First-principles data

When Sc on In's site in bixbyite In2O3 in Ia-3 (charge 0, on the In site with 6 O at 2.13 to 2.23 Å) is calculated with r2SCAN meta-GGA (remark: such values missed their lab check, which had only other elements), the average change in indium 3d binding energy from its perfect-crystal value for 2 atoms 3.3 Å from the defect center (initial-state approximation) is 0.01 eV, the average change in indium 3d binding energy from its perfect-crystal value for 4 atoms 3.4 Å from the defect center (initial-state approximation) is -0.01 eV and the In 3d XPS binding energy shift from the pristine host (initial-state approximation, one atom 3.8 Å away from the defect center) is 0.00 eV.